Crystal  Symmetry  System  Functional  Remark  Result
In-Ga-O in the amorphous phase (In:Ga at. ratio 1:5)  -  hydroxyl's O at interstitial H (charge +1)  r2SCAN ΔSCF  a learned potential made the glass; some sites include a lasting rearrangement of the glass  dispersion (1 s.d.) of oxygen 1s core-level shifts among 8 sites 0.23 eV
an O vacancy near the interface of Hf0.5Zr0.5O2/SiO2 on Si(001)  -  1.7 Å into the amorphous Hf0.5Zr0.5O2 from interface 2, the first interface of SiO2 with Hf0.5Zr0.5O2, total charge +1, reaction: H in the O vacancy → the vacancy + H on a nearby anion  r2SCAN  one path at one site in one model; only H's modes are counted; not checked against measurements  zero-point energy of the transition state minus that of the reactant state, with hydrogen -0.073 eV; ZPE correction to the forward barrier (D) -0.052 eV; change in reverse barrier height due to zero-point energy, H case -0.138 eV; ΔZPE of the reverse barrier with deuterium -0.098 eV; ΔE_ZPE (reaction, H) 0.065 eV; ZPE(final state) − ZPE(initial state), D isotope 0.046 eV
CH3O* -> CH3* + O* on IrSi(011) with Si termination, in the b < a < c setting  -  -  optB88-vdW//rev-vdW-DF2  the same calculation in rev-vdW-DF2 missed its lab check  Ea from the adsorbed reactant 2.29 eV
Cu2O(100) with 5.6 bridging OH per nm² (a model of copper's native oxide)  -  reaction Ru(EtCp)2 → C14H17Ru* + H* (by C-H scission, and then H2O leaves to the gas; Ru(EtCp)2 = bis(ethylcyclopentadienyl)ruthenium) at a full inhibitor layer of (dimethylamino)trimethylsilane (bound by SiMe3(NMe2) + H* → SiC3H9* + C2H7N; 2.8 per nm²), less one molecule per cell,, 1.43 nm² cell, gas at 10 Pa  transition-state theory on r2SCAN+rVV10  not checked against measurements; from a constrained structure, not a true saddle; the highest top is that of the by-product's leaving; the true top may be higher; with estimated vibrations  log10 of the site-normalised net rate (s⁻¹) at 150 °C, parallel reactions not considered -11.2; log10 of the site-normalised net rate (s⁻¹) at 250 °C, parallel reactions not considered -9.3; log10 of the site-normalised net rate (s⁻¹) at 350 °C, parallel reactions not considered -8.0
SiO adsorbed on Ir(111)  -  -  RPBE//rev-vdW-DF2  the same calculation in rev-vdW-DF2 missed its lab check  E_ads (negative if bound) -2.55 eV; E_f [H2O(g)/SiH4(g)/H2(g) reference] -1.19 eV
melt-quenched amorphous InGaZnO4 (quench rate 3 K/ps)  -  O atom (bonded to 2 Ga and 1 Zn; to 1 In, 2 Ga and 1 Zn without the defect; 3.90 Å from the defect) at interstitial H (charge -1; as a hydroxyl; nearest metals Zn at 2.3 Å, Zn at 2.6 Å, Zn at 2.6 Å, In at 2.7 Å and Zn at 2.9 Å)  r2SCAN  such values missed their lab check; a learned potential made the glass; metals trap two of the electrons, and in HSE06 such forms are almost never as stable as charge +1; includes a lasting rearrangement of the glass  ¹⁷O quadrupolar coupling constant C_Q 5.26 MHz; η (EFG) 0.27
formation of [Al(CHO2)(H2O)5]²⁺ from [Al(H2O)6]³⁺ and CHO2⁻ in aqueous solution with release of H2O  -  ligand, in any protonation state: formate  ωB97M-V/SMD//B3LYP-D4 with 12 explicit outer waters plus a DLPNO-CCSD(T) correction found without them  the same calculation in ωB97M-V/SMD missed its lab check; the method's mean absolute error on like measurements is 2.3 log units  log10 of the stability constant at 25 °C 1.9
m-ZrO2  -  Ir_Zr  DD-RSH-CAM  -  Ir–O nearest-neighbour bond length for charge +3 1.89 Å; Δr(Ir) from the lattice site, q = +3 0.13 Å; Ir–O nearest-neighbour bond length for charge +2 1.85 Å; Δr(Ir) from the lattice site, q = +2 0.30 Å; Ir–O nearest-neighbour bond length for charge +1 1.90 Å; Δr(Ir) from the lattice site, q = +1 0.26 Å
otherwise clean InN(10-10)  -  reaction Mg(C5H5)2(g) + NH2* → NH(MgC5H5)* + C5H6(g) (exchange with a surface group; the two bonds swap partners) at a surface In atom, a neighbouring N bears H, 1.61 nm² cell  r2SCAN+rVV10  the surface rearranged as it relaxed  change in zero-point energy from the separated reactants to the separated products -0.06 eV
rutile GeO2  P42/mnm  W_Ge, lowest formation energy configuration for each q  r2SCAN  not checked against measurements  relaxation volume in charge state 0 7.4 Å^3
interstitial H near the interface of amorphous HfO2 on amorphous In3GaZn2O8  -  6.3 Å into the amorphous In3GaZn2O8 from interface 1, bonded to 1 O at charge +1, bonded to 2 In at charge -1  HSE06  one site in one model; a metastable level; its depth differs with its charge; this method missed its lab check; includes rebonding  vertical CTL (0 → -1) referenced to the VBM of a-In3GaZn2O8 3.12 eV; relaxation energy after the vertical transition from charge 0 to -1 1.87 eV; vertical CTL (-1 → 0) referenced to the VBM of a-In3GaZn2O8 0.01 eV; relaxation energy after the vertical transition from charge -1 to 0 1.23 eV; ΔQ (0/-1) 14.4 amu^½ Å
Cu at an Ti site in a-Ti47N33O20  -  unweighted average over sites  RPBE on r2SCAN geometries  not checked against measurements; a learned potential made the glass; only 2 sites gave a value; sites were chosen for an easy hop of the host's atom  dopant–vacancy pair binding energy, adjacent Ti vacancy, positive if attractive 0.12 eV
an isolated pair of neutral Tc and Cd atoms  -  lowest electronic state found  scalar-relativistic r2SCAN  -  HOMO energy at 1.4 Å -3.74 eV; HOMO energy at 1.5 Å -3.91 eV; HOMO energy at 1.6 Å -4.09 eV; HOMO energy at 1.8 Å -3.82 eV; HOMO energy at 2 Å -3.60 eV; HOMO energy at 2.2 Å -4.11 eV
Si dangling bond (backed by two O and one Ge) with added Cl near the interface of SiO2 on Ge(001)  -  at a depth of 1.1 Å in amorphous SiO2 from interface 2  r2SCAN  one site in one model; a nearby site is lower; a lower state of another sort isn't counted; the site was built around H, so may be tight; a lower structure may be missing; not checked against measurements  dissociation energy for release of a free Cl atom, defect charge q = 0 in both initial and final states 4.44 eV
oxygen at the Σ3 (111)[1-10] symmetric tilt grain boundary in fcc copper  -  optimal segregation site, A = 0.66 nm² per solute atom  r2SCAN  -  distance between the oxygen solute and its closest copper neighbor 1.95 Å; Bader charge of the O solute -1.16 e; V_Voronoi of the O solute 7.6 Å^3
single F-for-O substitution in an amorphous oxide with cation composition In:Ga:Zn = 2:3:1  -  O site, pre-defect bonds 1.94/2.06 Å to Ga and 2.23/2.37 Å to In, EF = EC, vs. ½F2 and ½O2  HSE06  a learned potential made the glass; not checked against measurements; one site in one model  formation energy in charge state +1 -0.83 eV; formation energy in charge state -1 0.80 eV
surface reaction CH2CC(ads) → CH2C(ads) + C(ads) on Mo/N-terminated β-Mo2N(001)  -  -  rev-vdW-DF2  -  r‡(C–C), breaking bond 2.05 Å; magnitude of the TS imaginary frequency with the slab atoms held fixed 335 cm⁻¹; q_Bader(ads) at the TS -1.47 e; ΔZPE‡ (forward) -0.10 eV
rutile TiO2  P42/mnm  Pb on Ti's site  r2SCAN  -  lead Bader net charge at a total defect charge of 0 2.28 e; lead Bader net charge at a total defect charge of -2 1.57 e
sinoite (Si2N2O)  -  V_Si–O_N, charge +1, atom: O with 2 Si at 1.63 to 1.65 Å, part of the defect  r2SCAN  -  ground-state partial charge on oxygen from Bader analysis -1.62 e; Δq_Bader(O) relative to the pristine bulk 0.02 e
fcc Cu(111) under a thin melt-quenched Si3N4 layer  -  layer of 47 atoms per nm², mean of 2 samples, 89 Å² surface cell  PBEsol + Boltzmann transport  the same calculation in r2SCAN missed its lab check; a learned potential made the layer  drift-momentum loss fraction 1 − p on electron scattering (specular = 0) 0.926; excess resistivity × film thickness per surface, thick-film limit 10.70 μΩ cm nm
gas-phase reaction Ni(dmap)2 + H → Ni(CH3N(CH3)CH2C(CH3)O)(dmap) + H2  -  dmap: 1-dimethylamino-2-propoxide  PBE0-D3(BJ)//ωB97X-D3(BJ)  the same calculation in ωB97M-V missed its lab check on activation energies  enthalpy of activation at 298 K (doublet pathway, from separated reactants) -9.6 kJ/mol
amorphous In-Ga-Zn oxide (In:Ga:Zn = 1:1:2)  -  Zn atom (bonded to 4 O at 1.90 to 2.05 Å), defect-free, quenched sample 3  HSE06 on r2SCAN geometries  such values missed their lab check; a learned potential made the glass  C_Q(⁶⁷Zn) -19.5 MHz
ZnO (P63mc) with Al on 2.78% of the Zn sites (1.2×10²¹ cm⁻³)  -  periodic array of neutral dopants, at the undoped r2SCAN lattice, no spin-orbit coupling  HSE06 on r2SCAN geometries  not checked against measurements  penetration of the Fermi level into the rigid conduction band of the undoped host filled with as many electrons 1.175 eV; density of states at the Fermi energy for a rigid-band model of the pristine host with equal electron density 1.9e+21 per eV per cm³
Si-N cleavage reaction in silicon nitride wet etching by aqueous OH⁻ (model cluster Si(OH)3-NH2)  -  4 extra explicit H2O, [etchant] = 1 M, associative pathway  PBE0-D3(BJ)/SMD//B3LYP-D4  this method missed its lab check; in ωB97M-V/SMD it lies below a neighboring minimum, so is no barrier from that side  G(TS3, H transfer) − G(isolated reactants) at 25 °C -1.2 kJ/mol
OSG (SiCOH) with one methyl group per Si atom (modeled as Si22C22O33H66)  -  one HCl molecule, in the limiting constriction of one cell, whose centre lies 1.96 Å from the nearest atom of the undistorted network, shortest contact 1.68 Å for H···O  transition-state theory on r2SCAN+rVV10  not checked against measurements; the glass is a bond-switching model; may hold only below about 10^5 Pa; one of the path's saddles is unconfirmed, so the barrier may be too low; a lower path may be missing; uncertain by an order of magnitude or more; a real film may be far more permeable  log₁₀ gas permeability in mol·m/(m²·s·Pa), that cell, dilute limit, 25 °C -16.5
C11b MoSi2(110) / 4 atomic planes of rock-salt TiN(001) / C11b MoSi2(110) junction  -  films in order from the bottom, supercell of 6/12/6 surface cells, strained ≤ 2.5% to match, close-packed rows of each film at 3° then 3° to those of the film below  LAK + Landauer transport  the same calculation in r2SCAN missed its lab check on sharp joins of pure metals; an idealized interface; sensitive to the cell, as the crystal has few channels  specific resistance 14.3 fΩ m²; 1 − T̄ (T̄ = mean electron transmission probability) 59.6 %; areal Landauer conductance 0.04160 ×10¹⁵ S/m²
gas-phase reaction SiCpMe3 → SiCpMe2 + Me  -  -  r2SCAN-D4//PBE0-D3(BJ)  -  ΔH_diss(298 K) of the bond 354.2 kJ/mol
bcc Mo asymmetric Σ75 (3 -4 0)/(2 -11 10) GB, 52.2° misorientation, with interstitial N  -  rank 3 among 147 sites, lowest MLIP energy first, solute density 0.67 nm⁻²  r2SCAN  -  minimum N-Mo distance 2.09 Å; Bader charge of the N solute -1.44 e; volume of the Voronoi polyhedron around the N solute 11.8 Å^3
gas-phase dissociative ionization e⁻ + Ti(CH2SiMe3)Cl3 → TiCl3 + CH2SiMe3⁺ (rearranged) + 2 e⁻  -  -  r2SCAN-D4//ωB97X-D3(BJ)  not checked against measurements  thermodynamic threshold energy at 0 K 9.03 eV
gaseous Ru(CH3O)(OH)F4  -  -  ωB97M-V//ωB97X-D3(BJ)  spin-contaminated  ground-state spin degeneracy 2S+1 3
gas-phase dissociative electron attachment e⁻ + TiF4(PMe3) → TiF3(PMe3)⁻ + F  -  -  ωB97M-V//ωB97X-D3(BJ)  not checked against measurements  thermodynamic threshold energy at 0 K 4.92 eV
gaseous C6H5Br  -  name: bromobenzene  ωB97M-V without VV10//ωB97X-D3(BJ)  -  μ 1.72 D; static electronic polarizability (αxx + αyy + αzz)/3 13.6 Å^3